- Ba5Fe5In2(SO4)12 (space group P-1): r2SCAN+U ΔH_f -2.00 eV/atom
- MgScGaO4 (space group P2/m): HSE06 atomic volume 11.2 Å^3/atom
- MgPt2Al2(001) surface (space group I4/mmm), sites: 1: RPA, on RPBE's structures ΔE_ads of CO at the RPA level -0.88 eV
- KSr2SmS4 (space group Cmmm): r2SCAN (remark: 4f levels left out) calculated energy band gap 2.66 eV
- Sr3LuScO6 (space group C2): r2SCAN ΔH_f -3.22 eV/atom
- K3SbSe3 (space group P2_13): r2SCAN+rVV10 magnetic moment 0.00 μ_B/atom
- MnFe5Al6 (space group Cmmm): r2SCAN shear modulus μ 70 GPa, Young's modulus (Y) 178 GPa
- MnFe4Si3 (space group Im-3m): r2SCAN shear modulus μ 176 GPa, Young's modulus (Y) 433 GPa
- CuGaI4 (space group I-4): HSE06 magnetic moment 0.00 μ_B/atom
- SrAlGeN3 (space group Cc): DD-RSH-CAM calculated band gap energy E_g from DD-RSH-CAM 4.90 eV
- Sc2CSb (space group R-3m): r2SCAN calculated energy band gap 0.00 eV
- ZnBeGaPN4 (space group Pc): HSE06 ΔH_f -0.74 eV/atom
- Mn3In2Cl8 (space group P6_3/mmc): r2SCAN+rVV10 ΔH_f -1.43 eV/atom
- KSc2ThTe2 (space group P4/mmm): r2SCAN calculated density 5.97 g/cm^3, E_compound − E_competing phases 51 meV per atom, E_coh 4.18 eV/atom, DOS at the Fermi level 0.63 per eV per atom
- alpha-Na2Ti3Cl8: r2SCAN+U shear modulus μ 10 GPa, Young's modulus (Y) 26 GPa
- ThW6S8(21-31) surface (space group R-3): r2SCAN (remark: perhaps lowered by a distortion) surface energy 0.98 J/m2